Simulation summary

According to r²SCAN, Ca3Pt2Ga2 (space group Pbcm) has a width of the hyperbolic range of photon energy of 0.00 eV, a chroma C* of 6, a lightness L* of 81, a redness a* of -2, a yellowness b* of 6 and a least plasma energy over polarisations of 1.38 eV.